With r2SCAN+rVV10, we obtain for GeSbAsSe4 in R3m a density of 5.76 g/cm³, an energy above competing phases of 74 meV/atom and a cohesive energy of 3.14 eV/atom.
Calculations on Hg2TeO3 in Pma2 with r2SCAN+rVV10 yield a net magnetic moment of 0.00 μB per atom.
Calculations on Mn<sub>3</sub>GeS<sub>4</sub> in Pm-3m with r2SCAN+rVV10 yield a hole mass in the heaviest direction of 0.09 mₑ, a holes' distance to the next band at their edge of 1.67 eV, an electrons' least distance to the next band, among the states near their edge of 0.00 eV and a holes' least distance to the next band, among the states near their edge of 1.57 eV.
Calculations on GaPH3Cl in Cm with HSE06 yield a calculated least direct gap of 4.26 eV.
Calculations on MoSi<sub>2</sub>As<sub>2</sub> in R3m (non-spin-polarized) with HSE06 yield a calculated least direct gap of 0.88 eV and a density of 5.20 g/cm³.
Calculations on ScMnFe4 in F-43m with r²SCAN yield a formation energy of -0.01 eV per atom.
With r²SCAN, we obtain for YPaO4 in I41/amd a density of 8.26 g/cm³, an energy above competing phases of -156 meV/atom and a cohesive energy of 7.66 eV/atom.
With HSE06, we obtain for Sr<sub>2</sub>AuAs in Fm-3m a calculated least direct gap of 1.11 eV.
With r2SCAN+rVV10, we obtain for Tl<sub>2</sub>ZnCl<sub>4</sub> (thallium tetrachlorozincate) in P2<sub>1</sub>/c a net magnetic moment of 0.00 μB per atom.
With PBEsol's harmonic phonons, we obtain for βII-trilithium vanadate a zero-point shift of the gap at a fixed lattice of -924 meV and a shift of the gap at 300 K at a fixed lattice of -1109 meV.
With r2SCAN+rVV10, we obtain for Bi(BF<sub>4</sub>)F<sub>2</sub> in P2<sub>1</sub> a density of 5.44 g/cm³, an energy above competing phases of 18 meV/atom and a cohesive energy of 4.62 eV/atom.
Calculations on high-temperature tetragonal niobium oxide phosphate with r²SCAN yield an energy given off in reacting with ice of 0.00 eV per molecule.
With r²SCAN, we obtain for Ba<sub>2</sub>Mg<sub>2</sub>GeN<sub>4</sub> in Ibam a net magnetic moment of 0.00 μB per atom.
Calculations on Lu<sub>4</sub>N<sub>2</sub>Se<sub>3</sub> in C2/m with r2SCAN+rVV10 yield a formation energy of -2.08 eV per atom.
Calculations on Li<sub>4</sub>ZnAl<sub>3</sub> in P-4m2 with PBEsol yield a resistivity at 300 K of 7.3 μΩ cm.
Calculations on ThPt<sub>2</sub>Si<sub>2</sub> in I4/mmm with r²SCAN yield a volume of 18.0 Å³ per atom.